Computed values

AlVO4-type AlPO4 [P-1] was studied in HSE06, where its calculated bandgap energy equals 7.7 eV. When AlPO4 (phase not stated) is measured, the optical gap is 8.1 eV.
La3YO6 [R-3] was studied in HSE06, where its calculated bandgap energy equals 5.4 eV.
Within r2SCAN+rVV10, FePdSnGeS4 [Pc] is found to have a calculated bandgap energy of 0.0 eV.
Within HSE06, NaAlH4 [Imma] is found to have a calculated bandgap energy of 5.5 eV.